We ran rev-vdW-DF2//r²SCAN+rVV10 on the reaction Zn* + 2 F* + 2 H(Me2amd)(g) → Zn vacancy + Zn(Me2amd)2(g) + 2 HF(g) (Me2amd = N,N'-dimethylacetamidinate) at a top Zn atom (originally bonded to 4 F and 1 O) on fluorinated wurtzite ZnO(10-10), with 11.9 F per nm² (1.34 nm² cell) (remark: r2SCAN+rVV10 missed its lab check on which materials etch; the surface is metastable, as it has a lower form) and found that its energy change of the overall reaction per etched atom is 2.27 eV.